r2SCAN predicts that a Ga atom (bonded to 4 O; to 5 O without the defect; 2.07 Å from the defect) at an O vacancy (charge +2; the missing O was bonded to 1 In, 1 Ga and 2 Zn; nearest metals Ga at 2.1 Å, Zn at 2.4 Å, In at 2.6 Å, Zn at 2.8 Å and In at 3.1 Å) in amorphous In-Ga-Zn oxide (In:Ga:Zn = 2:1:2) (remark: such values missed their lab check; a learned potential made the glass; includes a lasting rearrangement of the glass) has a ⁷¹Ga quadrupolar coupling constant C_Q of 25.7 MHz and a quadrupolar asymmetry parameter η$_Q$ of 0.54.

r²SCAN+rVV10 gives a single Hf adatom at a B step (with a triangular microfacet) of Rh(111) (remark: this method missed its lab check on barriers; the slab's magnetism may be an artefact) an upper-terrace diffusion barrier (hopping) of 0.331 eV, a ledge diffusion barrier, hopping at the foot of the step of 0.406 eV, a hopping barrier for interlayer transport down the step, measured from the upper-edge site of 1.124 eV, an Ehrlich–Schwoebel barrier for hopping (step-descent saddle energy minus terrace saddle energy) of 0.963 eV, an E$_a$ for step descent by exchange (initial state at the upper step edge) of 0.244 eV and an ES barrier for descent by exchange, E$_{saddle}$(step) − E$_{saddle}$(terrace) of 0.084 eV.

HSE06 predicts that As on Si's site next to S on Si's site in diamond cubic Si (Fd-3m) (charge 0, spin 1/2, about Cs symmetry, nucleus: Si with 4 Si at 2.35 to 2.36 Å, 3.84 Å from the atom with the most spin, mean of 2 alike) (remark: the cell is far too small for this state; the isotropic part lacks core polarization) has an eigenvalue of A(²⁹Si) closest to zero of -19.0 MHz, an intermediate-magnitude principal value of the ²⁹Si hyperfine tensor of -19.1 MHz and a ²⁹Si principal hyperfine coupling constant of largest magnitude of -21.1 MHz.

r2SCAN gives Ni substituted at Al sites of the NiAl(110)/wurtzite AlN(000-1) coincidence interface, N-terminated on the AlN side (antisite on the most open Al site, 0.93 nm² per antisite atom, 8:11 surface-cell match, 12.4° rotation, AlN strain 3.7% and -2.7%) (remark: not checked against measurements; an idealized interface, with no sites tried inside the AlN) an impurity segregation energy with respect to a substitutional lattice site in bulk NiAl (negative if bound) of 0.76 eV.

dielectric-dependent r²SCAN hybrid on r²SCAN geometries gives V on Si's site at the Si core of the 90° Shockley partial in SiC (F-43m) (Burgers vector 1/6⟨112⟩, line along ⟨110⟩, glide plane (111), core structure: glide set, with the double-period reconstruction, one defect per 12.3 Å of line) (remark: the same calculation in r2SCAN missed its lab check in Si) a defect–dislocation interaction energy at E$_F$ = E$_g$/2 above the VBM, attraction counted as positive, charge 0 at the core and +1 in bulk of 0.86 eV.

PBEsol on HSE06+D3(BJ) geometries predicts that a Se vacancy with added 2 F (charge -2; 1.2 Å into the monolayer WSe2 from the interface; nearest its centre are F at 1.1 Å, F at 1.4 Å and W at 2.7 Å) in a stack of amorphous HfO$_2$/monolayer WSe$_2$ stack (remark: atoms' shifts narrowly missed their lab check; one small model of the interface) has an initial-state Hf 4f binding energy shift due to the defect, for a single atom 5.3 Å from the defect centre of -0.33 eV.

r²SCAN + T-matrix and Boltzmann transport gives an interstitial Fe atom in cubic diamond (carbon) (+2 charge state, excluding phonon scattering by free carriers) (remark: this method missed its lab check on dopants that give free carriers) a critical defect density n$_c$ for a 10% loss of lattice thermal conductivity (LTC) at room temperature of 7.4e+17 cm⁻³ and a critical defect density n$_c$ for a 50% loss of lattice thermal conductivity (LTC) at room temperature of 9.4e+18 cm⁻³.

r²SCAN ΔSCF on r²SCAN+rVV10 geometries predicts that a surface O atom (bonded to 5 Mg, and to Si of the adsorbate; 0.1 Å above the adsorbate-free surface's top heavy atom) beside intact adsorbed SiH3(NMe2) on clean MgO(100) slab (at a coverage of 0.71/nm²) (remark: its lab check passed, but had no case like this) has an O 1s core-level binding energy (CLBE, from the surface's pre-adsorption vacuum level, aligned to one measured peak) of 535.41 eV, an E$_B$(O 1s) − E$_B$(substrate O 1s) of 1.54 eV, an initial-state O 1s chemical shift referenced to the substrate signal of 1.50 eV and a final-state component of the O 1s CLS (referenced to the substrate line) of 0.04 eV.